Simulation summary

La2Ni4AlSi3 (P-4m2) / r2SCAN / calculated density 6.33 g cm⁻³ / energy relative to the most stable decomposition products 15 meV/atom / E_coh 5.14 eV atom⁻¹ / N(E_F) 0.68 per eV per atom
ilmenite KSbO3 / r2SCAN / calculated density 4.51 g cm⁻³ / E_coh 4.16 eV atom⁻¹
Ge2As2Te5 (P-3m1) / r2SCAN+rVV10 / calculated density 6.31 g cm⁻³ / energy relative to the most stable decomposition products 30 meV/atom / E_coh 2.98 eV atom⁻¹ [experimental value: density 6.3 g/cm³ (trigonal, X-ray density)]
CuMg9O10 (C2/m) / the RPA on the spins' coupling (on r2SCAN+U's orbitals) / energy of antiparallel relative to parallel spins in the random phase approximation 1 meV per magnetic atom
GaSnO3 (P-31m) / r2SCAN / theoretical electronic band gap 2.05 eV
LaNiCl (R-3m) / HSE06 / theoretical electronic band gap 0.51 eV
RbLi2Sb (Pmmn) / HSE06 / theoretical smallest valence-to-conduction band separation at the same k-point 1.41 eV / bandgap calculated with spin–orbit coupling (SOC) 1.35 eV
CaPt2Si (P6222) / r2SCAN / rigidity modulus 37.3 GPa / E-modulus 102 GPa